Simulation summary

- orthorhombic GeSi2O6 [C222], at p = 6 GPa: DFT-PBEsol calculated smallest direct gap 4.818 eV
- rhombohedral cadmium tin bromide CdSnBr6 [R3]: PBE+D3(BJ) mean electron mass 0.56 m_e
- tetragonal barium calcium hafnium oxide BaCaHf2O6 [I-42m]: PW91 calculated smallest direct gap 4.042 eV
- monoclinic Ag-Cu-Pd-Sn compound AgCuPdSn [Pm], biaxially strained by +2.4% in the (100) plane: WC density of states within about 0.2 eV of the Fermi level 0.375 states/eV per atom
- TaNbCN [R-3m], R-3m order with 38% unlike pairs: PET-MAD-S 1.6 (machine-learned potential) volume 11.1 Å³/atom
- Pb3SnTi2O9 [P4/mmm]: LAK calculated smallest direct gap 2.316 eV
- orthorhombic strontium ruthenium oxide SrRuO3 [Imma], at p = 5 GPa: PET-OMat-S (machine-learned potential) enthalpy relative to the Cmcm structure -31.53 meV/atom
- trigonal Ti3CN2 [P-3m1]: DFT-PBE energy of formation -1.48 eV/atom